{"formula": "reaction 1/2 [RhCl(PF3)2]2(g) + 1/2 H2O(g) → Rh(s) + 2 PF3(g) + 1/4 O2(g) + HCl(g)", "xc": "RPBE//rev-vdW-DF2", "remark": "this method missed its lab check, putting depositions too far uphill", "Gibbs reaction energy at 300 °C, all gases at 1 bar each [eV]": -0.17}
{"formula": "the reaction Ru(Me-amd)2(CO)2(g) → Ru(s) + 1/2 C2H4(g) + 4 HCN(g) + 2 CO(g) + 3 CH4(g)", "case": "Me-amd: N,N'-dimethylacetamidinate", "xc": "r2SCAN+rVV10//rev-vdW-DF2", "remark": "this method missed its lab check, putting depositions too far uphill", "Gibbs reaction energy at 200 °C, all gases at 1 bar each [eV]": 0.15}